According to r2SCAN+rVV10, Al₃GaS₄F₄ (P3m1) has a hole conductivity effective mass (directional harmonic mean) of 2.021 mₑ.

According to PET-OMat-S (machine-learned potential), MnGe₄S₅ (I4) (remark: not the ground state) has a bulk modulus B0 of 33 GPa.

According to rSCAN, SrPbGe2O6 (Fm-3m) (-0.75% uniaxial strain along [111]) has a theoretical minimum vertical band gap of 0.826 eV.

At the DFT-PBEsol level, PbTaNbO₆ (P1̄) (P1̄ site ordering, fraction of unlike pairs = 33%) (remark: doubtful: it relaxed to a cell whose proportions differ from the given one's by over 8%) shows a configurational energy (Cm ordering taken as zero) of -0.172 meV atom⁻¹.